1. cubic ScW₂ (Fd3̄m): DFT (r2SCAN) theoretical density 12.42 g/cc, cohesive energy E_c 6.57 eV/atom, electronic density of states at the Fermi level N(E_F) 1.033 per eV per atom
2. low-temperature tetragonal La₂NiO₄: r2SCAN+U theoretical density 6.95 g/cc, energy relative to competing phases 10 meV per atom [experimental value: La2NiO4 (Fmmm): density = 7.02 g/cm³ (powder, 298 K, from literature cell parameters, X-ray density)]
3. ScAu2Al2 (Pbcm), no spin: DFT (r2SCAN) theoretical density 9.32 g/cc, cohesive energy E_c 4.27 eV/atom, electronic density of states at the Fermi level N(E_F) 0.39 per eV per atom
4. monoclinic Sr₅La₃Ga₂V₆O₂₄ (Cm): DFT-PBEsol theoretical density 6.16 g/cc, energy relative to competing phases 27 meV per atom, electronic density of states at the Fermi level N(E_F) 0.32 per eV per atom
5. trigonal Cu₂GaGe (P3̄m1): DFT (r2SCAN) theoretical density 7.25 g/cc, energy relative to competing phases 55 meV per atom, cohesive energy E_c 3.66 eV/atom, electronic density of states at the Fermi level N(E_F) 0.19 per eV per atom
6. Ag2ZnSiS4 (I-42m): r2SCAN+rVV10 theoretical density 4.44 g/cc, energy relative to competing phases 33 meV per atom, cohesive energy E_c 3.71 eV/atom [experimental value: Ag2ZnSiS4 (monoclinic, Pc): density = 4.366 g/cm³ (calculated from X-ray cell)]
7. rhombohedral YCu₃CrTc₃O₁₂ (R3̄): r2SCAN+U+rVV10 theoretical density 6.57 g/cc
8. tetragonal Mn₄IrPd₃ (P4mm): DFT (r2SCAN) theoretical density 10.45 g/cc, energy relative to competing phases 162 meV per atom, cohesive energy E_c 4.41 eV/atom, electronic density of states at the Fermi level N(E_F) 0.48 per eV per atom